Calculated properties

## bare (10-10) surface of GaN, ordered monolayer of the sulfonic acid C12H26O3S (R-SO3H → RSO3* + H*, R = dodecyl, H* on a surface anion), surface density 3.04 molecules per nm², 1 in each cell
rev-vdW-DF2 results
remark: this kind of calculation missed its lab check
ML thickness (top atom of uncoated substrate to top atom of film, leaving out H): 11.7 angstrom

## bare Ir(111), ordered monolayer of the phosphonic acid C12H11O3P (R-PO(OH)2 → RPO3H* + ½ H2, R = biphenyl-4-yl), 4.49 molecules per nm², 2 per cell
rev-vdW-DF2 results
remark: this kind of calculation missed its lab check
ML thickness (top atom of uncoated substrate to top atom of film, leaving out H): 11.4 angstrom

## bare tetragonal SrTiO3(001), SrO-ended, ordered monolayer of the phosphonic acid C8H19O3P (R-PO(OH)2 → RPO3H* + H*, R = octyl, H* on a surface anion), surface density 3.3 molecules per nm², 1 in each cell
rev-vdW-DF2 results
remark: this kind of calculation missed its lab check
ML thickness (top atom of uncoated substrate to top atom of film, leaving out H): 9.1 angstrom

## bare hexagonal La2O3(0001), ordered monolayer of the carboxylic acid C5H10O2 (R-COOH → RCOO* + H*, R = butyl, H* on a surface anion), 2.99 molecules per nm², 2 per cell
rev-vdW-DF2 results
remark: this kind of calculation missed its lab check; includes a rearrangement of the surface
ML thickness (top atom of uncoated substrate to top atom of film, leaving out H): 4.6 angstrom

## clean rutile SnO2(110) slab, ordered monolayer of the alcohol C4H10O (R-OH → RO* + H*, R = butyl, H* on a surface anion), surface density 3.11 molecules per nm², 2 in each cell
rev-vdW-DF2 results
remark: this kind of calculation missed its lab check; sensitive to the slab's thickness
ML thickness (top atom of uncoated substrate to top atom of film, leaving out H): 3.5 angstrom

## bare RuAl(110), ordered monolayer of the thiol C12H10S (R-SH → RS* + ½ H2, R = biphenyl-4-yl), 3.19 molecules per nm², 2 per cell
rev-vdW-DF2 results
remark: this kind of calculation missed its lab check; r2SCAN+rVV10's magnetism here may be an artefact; a ring has leant over, and binds through its carbons
ML thickness (top atom of uncoated substrate to top atom of film, leaving out H): 7.5 angstrom

## bare (110) surface of RuO2, ordered monolayer of the phosphonic acid C4H11O3P (R-PO(OH)2 → RPO3H* + H*, R = butyl, H* on a surface anion), surface density 5.1 molecules per nm², 2 in each cell
rev-vdW-DF2 results
remark: this kind of calculation missed its lab check; r2SCAN+rVV10's magnetism here may be an artefact; not every molecule is bonded to the surface; a proton has passed between the heads, so the equation gives their average form; without spin, though the layer may be magnetic
ML thickness (top atom of uncoated substrate to top atom of film, leaving out H): 7.4 angstrom

## clean rutile TiO2(110) slab, ordered monolayer of the thiol C11H24OS (R-SH → RS* + H*, R = 11-hydroxyundecyl, H* on a surface anion), surface density 3.49 molecules per nm², 2 in each cell
rev-vdW-DF2 results
remark: this kind of calculation missed its lab check; sensitive to the slab's thickness; protons moved, so the layer isn't quite the equation's product
ML thickness (top atom of uncoated substrate to top atom of film, leaving out H): 9.6 angstrom